Calculated properties

Compound & Symmetry & System & Theory & Remark & e²qQ/h for ⁶⁹Ga [MHz] & Voronoi spin population of the atom [electrons] \\
\hline
wurtzite GaN & P63mc & As on N's site next to Li on Ga's site, charge +1, spin 1/2, about C1 symmetry, nucleus: Ga with 4 N at 1.91 to 2.26 Å and 1 Li at 2.51 Å, 4.02 Å from the atom with the most spin & r2SCAN on HSE06 geometries & a lower, rearranged state exists & 53.5 & 0.006 \\